Computed values

gaseous MnCp(CO)(NH3) (name: ammine(carbonyl)(cyclopentadienyl)manganese) was studied in ωB97M-V//ωB97X-D3(BJ) (remark: a ground state's spin is unsure), where its Mn 3d character of the orbital vacated on vertical ionization equals 68 %, its C 2p character of the orbital vacated on vertical ionization equals 19 %, its O 2p character of the orbital vacated on vertical ionization equals 12 % and its √⟨r²⟩ of the orbital emptied upon vertical ionization equals 1.4 angstrom.